First-principles data

Calculations on the ligand transfer O* + GeF4 → O-GeF3* + F*, which hands F to a top Si atom (originally bonded to 4 O) on amorphous SiO2 with 1.4 free OH per nm² (1.45 nm² cell) with r²SCAN+rVV10 (remark: one patch of a glass that a learned potential made; the saddle covers only a later part of the step; the site is in a strained three-membered ring; the surface is metastable, as it has a lower form) yield a net Bader charge on the reacting Si atom at the saddle point of 3.32 e, a net Bader charge on the reacting O atom at the saddle point of -1.55 e, a net Bader charge on the reacting Ge atom at the saddle point of 2.71 e and a net Bader charge on the reacting F atom at the saddle point of -0.78 e.